Calculated properties

We ran r2SCAN molecular dynamics on the recoil ejection of N from the surface of TiN(111), with a full layer of O in the places of the next N (kick along the outward normal to the N atom, which has 6 N-Ti bonds to the surface and lies 2.18 Å below the highest atom, 0.93 nm² cell at 0 K, one trajectory after a recoil of 18.31 eV) and found that its out-of-plane kinetic energy of the nitrogen atom at 37.29 fs is 1.93 eV, its out-of-plane kinetic energy of the nitrogen atom at 48.36 fs is 1.60 eV, its out-of-plane kinetic energy of the nitrogen atom at 57.92 fs is 1.64 eV and its out-of-plane kinetic energy of the nitrogen atom at 69.2 fs is 1.67 eV.